compound  space group  functional  remark  highest Γ-point phonon frequency [cm-1]
Ba2SrSb2  P-3m1  PBEsol  without LO-TO splitting  118